Simulation summary

Within EAM (force field), 4H-Ag in P63/mmc (-1.2% biaxial strain in the (0001) plane) is found to have an elastic strain energy of 2.761 meV per atom and an average of the two in-plane principal stresses (tension taken as positive) of -2.217 GPa.
Within GGA-PBEsol, InGa2AlO6 in R3 (+1% uniaxial strain along [1-100]) is found to have an elastic strain energy of 0.752 meV per atom and a longitudinal stress in uniaxial tension (+) or compression (−) of 2.529 GPa.
Within PET-MAD-S 1.6 (machine-learned potential), Al5Rh2 in P63/mmc ((10-10) in-plane biaxial strain of +1.5%) is found to have an elastic strain energy of 5.180 meV per atom and an average of the two in-plane principal stresses (tension taken as positive) of 3.552 GPa.
Within MACE-MPA-0 (machine-learned potential), ScY2LaO6 in R3 (+1% uniaxial strain parallel to [11-20]) is found to have an elastic strain energy of 0.788 meV per atom and a longitudinal stress in uniaxial tension (+) or compression (−) of 1.738 GPa.
NiPdSi2 in Pmn21 (+1% uniaxial strain parallel to [001]) was studied in LDA, where its elastic strain energy equals 0.675 meV per atom and its longitudinal stress in uniaxial tension (+) or compression (−) equals 1.568 GPa.
Within GGA-PBEsol, Ni3Co3FeMn in P4mm ((001) biaxial strain, ε_∥ = +2.25%, ε_⊥ = 0) (remark: doubtful) is found to have an elastic strain energy of 12.83 meV per atom.
Within GGA-PBEsol, SnZnCu2SSe3 in Cm ((001) in-plane biaxial strain of +3%) is found to have an elastic strain energy of 8.174 meV per atom and an average of the two in-plane principal stresses (tension taken as positive) of 2.005 GPa.
Within GGA-PBE, LuCsS2O8 in C2/m ((100) in-plane biaxial strain of +0.5%) is found to have an elastic strain energy of -0.019 meV per atom and an average of the two in-plane principal stresses (tension taken as positive) of 0.261 GPa.
Within GGA-PBEsol, LiH in Fm-3m ((001) in-plane biaxial strain of -2%) is found to have an elastic strain energy of 2.611 meV per atom and an average of the two in-plane principal stresses (tension taken as positive) of -2.232 GPa.
Zn3HgS2Te2 in P3m1 ((0001) in-plane biaxial strain of -3%) was studied in PET-MAD-S 1.6 (machine-learned potential), where its elastic strain energy equals 15.69 meV per atom and its average of the two in-plane principal stresses (tension taken as positive) equals -3.366 GPa.
Within GGA-PBEsol, Sc3In2N5 in I4/mmm (+1.5% biaxial strain in the (110) plane) is found to have an elastic strain energy of 5.696 meV per atom and an average of the two in-plane principal stresses (tension taken as positive) of 5.194 GPa.
Within SevenNet-0 (machine-learned potential), VTiHf2O8 in Cm ((100) in-plane biaxial strain of -2%) is found to have an elastic strain energy of 7.371 meV per atom and an average of the two in-plane principal stresses (tension taken as positive) of -4.449 GPa.
Within PET-OMat-S+D3(BJ) (machine-learned potential), ordered Si0.75Ge0.25O2 in C2 (shear strain of +1.12% between the [010] and [001] directions) is found to have an elastic strain energy of 0.339 meV per atom and a σ_shear of 0.675 GPa.
ordered TiGe0.5Si1.5 in C222 (shear strain of +1.8% between the [010] and [001] directions) was studied in MACE-MPA-0 (machine-learned potential), where its elastic strain energy equals 0.962 meV per atom and its σ_shear equals 1.165 GPa.
HfO2 in P42/nmc (-2.4% biaxial strain in the (001) plane) was studied in GGA-PBEsol (remark: doubtful), where its elastic strain energy equals 25.43 meV per atom.
Within PET-OMat-S (machine-learned potential), SiO2 in P6222 (+0.75% uniaxial strain along [1-100]) is found to have an elastic strain energy of 0.329 meV per atom and a longitudinal stress in uniaxial tension (+) or compression (−) of 0.987 GPa.
Within GGA-PBEsol, a nanosheet of Sb2SeTe2 (uniaxial strain ε_xx = +1.5%, x ∥ shortest lattice vector) is found to have an elastic strain energy of 1.163 meV per atom and a σ_2D (uniaxial, tensile positive) of 0.854 N/m.
Within MACE-MPA-0 (machine-learned potential), Ni6PtFe in Pmm2 ((001) in-plane biaxial strain of -1%) is found to have an elastic strain energy of 2.593 meV per atom and an average of the two in-plane principal stresses (tension taken as positive) of -3.597 GPa.
Within GGA-PBEsol, InZnScO4 in R3m (shear strain of +3% between the [0001] and [11-20] directions) is found to have an elastic strain energy of 1.834 meV per atom and a σ_shear of 1.555 GPa.
MoW2Ge3Si3 in I4mm ((001) in-plane biaxial strain of +1%) was studied in PET-MAD-S 1.6 (machine-learned potential), where its elastic strain energy equals 3.715 meV per atom and its average of the two in-plane principal stresses (tension taken as positive) equals 4.141 GPa.
Within GFN1-xTB (tight binding), NiCo3Si8 in Pmmm (+3% uniaxial strain parallel to [100]) is found to have an elastic strain energy of 4.773 meV per atom and a longitudinal stress in uniaxial tension (+) or compression (−) of 3.876 GPa.
Within GGA-PBE, ordered Ga0.5Al0.5P in R3m ((0001) biaxial strain, ε_∥ = +3.6%, ε_⊥ = 0) is found to have an elastic strain energy of 31.85 meV per atom and an average of the two in-plane principal stresses (tension taken as positive) of 6.171 GPa.
AlB3As4 in P-43m ((001) in-plane biaxial strain of -3%) was studied in GFN1-xTB (tight binding), where its elastic strain energy equals 20.14 meV per atom and its average of the two in-plane principal stresses (tension taken as positive) equals -7.333 GPa.
CaCu5-type LaNi5 in P6/mmm (+3% biaxial strain in the (11-20) plane, other dimensions held) was studied in PET-OMat-S (machine-learned potential), where its elastic strain energy equals 22.76 meV per atom and its average of the two in-plane principal stresses (tension taken as positive) equals 7.959 GPa.